DFT results

Co2FeGa(110) surface (Fm-3m) / RPBE / DFT-RPBE adsorption energy E_ads of H: -0.64 eV / DFT-RPBE adsorption energy E_ads of S: -2.13 eV / difference in energy of adsorption (H minus S) at the GGA-RPBE level: 1.50 eV
YMg4Ga2 (P4_2/mnm) / RPBE / DFT-RPBE adsorption energy E_ads of H: -0.39 eV